First-principles data

crystal & symmetry & system & theory & result & experiment \\
\hline
NbPF & Cmmm, orthorhombic & -3.6% axial strain along [010] at fixed cross-section & PBEsol & density of states within about 0.2 eV of the Fermi level 0.467 states/eV per atom; uniaxial stress, positive in tension -16.16 GPa & - \\
HfNb$_{2}$CN$_{2}$ & P3m1, trigonal & - & optB88-vdW & computed band gap 0.0 eV & - \\
Hf2Cr3CN4 & R-3m & on the lattice of Hf2Ti3CN4 & rSCAN & net moment 0.9 μB/atom & - \\
Fe$_{5}$Co$_{3}$ & Im-3m, cubic & +3% isotropic strain within the (111) plane & PBEsol & lattice constant a 5.688 Å; density 8.241 g/cm³; mean distance to the nearest neighbour 2.388 Å; shortest distance from Fe to its first shell of neighbours 2.388 Å; longest distance from Fe to its first shell of neighbours 2.487 Å; strain normal to the (111) plane -1.579 % & - \\
WSbO$_{4}$ & I4$_{1}$/a, tetragonal & same cell size and shape as WBiO$_{4}$ & PBEsol & density of states within about 0.4 eV of the Fermi level 0.440 states/eV per atom & - \\
HfTaC$_{2}$ & P4/mmm, tetragonal & - & r2SCAN & energy of formation -1.0 eV/atom & - \\
NBT (NaBiTi$_{2}$O$_{6}$) & P4mm, tetragonal & under an applied pressure of 4 GPa & LDA & lattice constant a 5.359 Å; lattice constant c 3.942 Å; density 6.214 g/cm³; mean distance to the nearest neighbour 1.952 Å; shortest distance from O to its first shell of neighbours 1.772 Å; longest distance from O to its first shell of neighbours 1.920 Å & Na0.5Bi0.5TiO3 (alloy, rhombohedral perovskite, R3c) at ambient pressure: density = 6.01 g/cm³ (ceramic, X-ray density, powder XRD Rietveld) \\
Mg$_{5}$Zn$_{2}$O$_{7}$ & C2/m, monoclinic & +3% uniaxial deformation along [010] & r2SCAN & mean electron mass 0.33 m_e & - \\